rev-vdW-DF2//r2SCAN+rVV10 gives PH3 on GaN(0001) with Cl:top-Ga = 3:4 (coverage 0.95 per nm², intact) (remark: not checked against measurements; the slab has an unscreened polarization field; at best metastable, as a reacted form is lower in r2SCAN+rVV10; a bond of the surface opens) an adsorption energy (negative if bound) of -0.33 eV.
LAK on r2SCAN geometries gives an O atom (bonded to 1 In, 1 Ga and 1 Zn; 2.82 Å from the defect) at interstitial H (charge -1; as H on metal; nearest metals In at 1.8 Å, In at 1.9 Å, In at 2.7 Å, In at 3.0 Å and Zn at 3.2 Å) in a-InGaZnO (In:Ga:Zn = 3:2:1) (remark: such values missed their lab check; a learned potential made the glass; usually not the lowest form at this charge) a quadrupole coupling C_Q of ¹⁷O of 5.01 MHz.
PBE0-D3(BJ) on r2SCAN+rVV10 geometries gives the reaction Si-O + H2 → Si-H + H-O of one molecule with one Si-O bond in normal-density amorphous SiO2 generated by bond switching (at one 1.62 Å bond picked as typical, with the attacked Si bonded to 4 O, and the leaving O to 2 Si at an angle of 127° to the bond) (remark: not checked against measurements; the glass is a bond-switching model) an energy of the molecule beside the bond before it reacts (relative to the free gas and the empty glass) of -0.03 eV.
PBEsol ΔSCF on r2SCAN+rVV10 geometries gives an S atom (bonded to 2 O, and to Ti of the surface) of intact adsorbed SO2 on bare TiN(100) surface (coverage 0.86 per nm²) (remark: its lab check passed, but had no case like this) a core-level S 2p3/2 binding energy (from the Fermi level, calibrated to one measured line) of 164.46 eV.
r2SCAN ΔSCF on r2SCAN+rVV10 geometries gives a Si atom (in H2ISi; bonded to 2 H and I, and to O of the surface) of reacted SiH2I2 (split into H2ISi (on Cu and O) and I (on Cu)) on bare Cu2O(111) (coverage 0.81 per nm²) (remark: not checked against measurements; another termination may be more stable; the surface is metastable, as it has a lower form; includes a rearrangement of the slab; other products may be lower; less sure, as electrons probably drifted into a level that the hole pulls down) a core-level Si 2p3/2 binding-energy shift (relative to Si bonded to 2 H and 2 I in gaseous SiH2I2) of -1.02 eV and a final-state (screening) part of the Si 2p3/2 shift (relative to Si bonded to 2 H and 2 I in gaseous SiH2I2) of -1.54 eV.
transition-state theory on r2SCAN+rVV10 gives the reaction Sr-O + H2 → Sr-H + H-O of one molecule with one Sr-O bond in SrTiO3 (amorphous) (at one 2.36 Å bond picked as typical, with the attacked Sr bonded to 8 O, and the leaving O to 1 Ti and 3 Sr at angles of 102°, 110° and 118° to the bond) (remark: not checked against measurements; a learned potential made the glass; other bonds change too; the search is unsure in glasses with a metal; reducing the cations instead may be far more favourable; includes the molecule's move from another atom, where it may react more easily; the attacked bond doesn't fully break; no tunnelling or back reaction) a log10 of the rate constant in s⁻¹ (once the molecule is beside the bond, 400 °C) of -0.4 and a log10 of the rate constant in s⁻¹ (once the molecule is beside the bond, 900 °C) of 4.8.
r2SCAN predicts that interstitial hydrogen in amorphous indium gallium magnesium oxide (In:Ga:Mg = 1:1:1) (154-atom sample no. 5) (remark: a learned potential made the glass; the activation energy is too high, to judge by measurements on In-Ga-Zn oxides) has a long-range migration barrier from the deepest site (charge +1) of 1.89 eV.
G0W0@ωB97X-D3(BJ)//ωB97X-D3(BJ) gives gaseous SnF (name: tin monofluoride) (remark: not checked against measurements) a binding energy of occupied level 1 (counted from the highest, with levels of like energy grouped) of 7.2 eV, a binding energy of occupied level 2 (counted from the highest, with levels of like energy grouped) of 11.7 eV, a binding energy of occupied level 3 (counted from the highest, with levels of like energy grouped) of 12.4 eV, a binding energy of occupied level 4 (counted from the highest, with levels of like energy grouped) of 13.6 eV, a binding energy of occupied level 5 (counted from the highest, with levels of like energy grouped) of 13.9 eV and a binding energy of occupied level 6 (counted from the highest, with levels of like energy grouped) of 15.8 eV.
r2SCAN predicts that Si at the Σ3 (111)[1-10] STGB in bcc W (interstitial, 1.44 solute atoms per nm²) has a shortest Si-W distance of 2.31 Å, a Bader charge of the Si solute of -0.19 e and an expansion normal to the boundary, relative to the clean one of 0.15 Å.
ωB97M-V//r2SCAN+rVV10 predicts that the reaction Al(acnac)3* → Al vacancy + Al(acnac)3(g) (acnac = 4-iminopent-2-en-2-olate) at a top Al atom (originally bonded to 3 F and 3 O) on fluorinated α-Al2O3(0001), θ(F) = 10.2 nm⁻² (in a rebuilt form of the surface, 1.37 nm² cell) (remark: not checked against measurements; a state may be metastable; crowded by its periodic images; the surface has many rebuilt forms, and lower ones may exist) has a desorption energy of the etch product of 6.87 eV.
r2SCAN+rVV10 gives Er-substituted polar orthorhombic HfO2 with Er on 6.25% of cation sites and 1.56% of the O sites vacant to compensate it ((111) film at +2% biaxial strain, one quasi-random Hf30Er2O63 cell, uniform polarization reversal with oxygen crossing the cation planes, through Pbcm) (remark: not checked against measurements) a switching barrier of 176.3 meV per formula unit, an energy of the reversed state relative to the start, with the dopants left in place of -2.6 meV per formula unit, a spontaneous polarization (half the charge switched along c) of 70.5 μC/cm² and a spontaneous polarization (normal to the film) of 40.1 μC/cm².
optB88-vdW//rev-vdW-DF2 gives SiHI2 adsorbed on Si-terminated C54-TiSi2(111) precovered with 3.9 (Cp) per nm² (1.82 nm² cell) (remark: the same calculation in rev-vdW-DF2 missed its lab check on clean surfaces; the layer rearranges into a higher form than its reference, and a lower one may exist; an adsorbed state may be short-lived; the layer has a lower arrangement that the search missed) a formation energy (against HI(g), SiH4(g) and H2(g)) of -1.35 eV.
PBEsol ΔSCF on r2SCAN+rVV10 geometries predicts that an O atom (in O2; bonded to O, and to Ge of the surface; one of 2 alike) of reacted O2 (inserted into a surface Ge-Ge bond) on Ge(100)-(2×1), with one H on each dimer atom (coverage 0.78 per nm²) (remark: other products may be lower; less sure, as electrons probably drifted into a level that the hole pulls down) has a core-level O 1s binding energy (from the vacuum level of the adsorbate-free surface, calibrated to one measured line) of 535.95 eV.
LAK ΔSCF on r2SCAN geometries predicts that a Ru atom (bonded to 12 Ru at 2.61 to 2.73 Å; 4.2 Å into the electrode from the electrode's outer plane) in a stack of amorphous Al2O3 MIM capacitor with Ru(0001) electrodes (remark: atoms' shifts narrowly missed their lab check; one small model of the interface; the stack has a lower, rebuilt form) has a difference of the Ru 3d binding energy from that of gaseous RuO4 (the solid's counted from the Fermi level, and the gas's from the vacuum level) of -15.24 eV and a core-level Ru 3d binding-energy shift (relative to the mean line inside the electrode) of 0.00 eV.
rev-vdW-DF2 predicts that CO adsorbed on Si-terminated TaSi2(10-12) precovered with 5.9 O per nm² (1.53 nm² cell) (remark: this method missed its lab check on clean surfaces; the surface itself rearranges) has an adsorption energy (negative if bound) of -1.48 eV and a change in adsorption energy from the clean surface (positive if weaker) of -0.05 eV.
HISS + transition-state theory with a kT/h prefactor gives a near-interface O vacancy in a-SiO2/β-Ga2O3(-201) (5.1 Å into the amorphous SiO2 from interface 1, total charge 0, reaction: Si-Si + HF → Si-F + H-Si) (remark: one path at one site in one model; an end point may not be fully relaxed; not checked against measurements) a log10 of the zero-point-corrected forward rate per second (at 125 °C) of -5.2, a log10 of the zero-point-corrected forward rate per second (at 400 °C) of 2.4, a log10 of the zero-point-corrected reverse rate per second (at 125 °C) of -27.3 and a log10 of the zero-point-corrected reverse rate per second (at 400 °C) of -10.6.